{"compound": "monoclinic AuFeMnC", "space_group": "P2/m, No. 10", "method": "DFT-HSE06", "remark": "doubtful", "volume [Å³ per atom]": 12.5}
{"compound": "trigonal SnHf₂S₃Se₃", "space_group": "P3m1, No. 156", "system": "(0001) plane strained biaxially by -3%", "method": "r²SCAN+D3(BJ)", "strain normal to the (0001) plane [%]": 1.498}
{"compound": "SnHfSiGeO7", "space_group": "P1", "system": "-3.6% uniaxial strain along [001]", "method": "rev-vdW-DF2", "theoretical smallest direct gap [eV]": 3.082}
{"compound": "Rb2PbI4", "space_group": "C2/m", "method": "DFT-PBEsol", "remark": "without LO-TO splitting", "highest zone-center phonon frequency [cm⁻¹]": 96}
{"compound": "tetragonal TaHf₃CN₃", "space_group": "P4/mmm, No. 123", "method": "r²SCAN+D3(BJ)-ATM+SOC", "volume [Å³ per atom]": 11.4}
{"compound": "SnGeSTe", "space_group": "R3m", "system": "+1.6% biaxial strain in the (0001) plane", "method": "DFT-HSE06", "remark": "doubtful: the k-points may have missed a band edge, or a crossing of bands", "theoretical band gap [eV]": 0.39}
{"compound": "triclinic Cd₃As₂O₈", "space_group": "P1̄, No. 2", "system": "fixed Cu₃As₂O₈ cell", "method": "DFT-PBEsol", "remark": "without LO-TO splitting", "highest zone-center phonon frequency [cm⁻¹]": 945}
{"compound": "tetragonal Pt₃ScMg₂", "space_group": "P4/mmm, No. 123", "method": "DFT-HSE06", "theoretical band gap [eV]": 0.00}
{"compound": "orthorhombic Ba₂SbAsO₇", "space_group": "Imma, No. 74", "method": "SevenNet-l3i5 (machine-learned potential)", "formation energy [eV per atom]": -1.90}
{"compound": "orthorhombic Cu₄CdCaO₆", "space_group": "Pmm2, No. 25", "method": "DFT-PBEsol", "bulk modulus [GPa]": 78}
{"compound": "monoclinic Ag₃Hg₂", "space_group": "C2/m, No. 12", "method": "DFT-r2SCAN", "remark": "without LO-TO splitting", "highest zone-center phonon frequency [cm⁻¹]": 119}
{"compound": "tetragonal Pt₃Mn₂", "space_group": "I4/mmm, No. 139", "method": "DFT-r2SCAN", "remark": "not the ground state", "formation energy [eV per atom]": -0.57}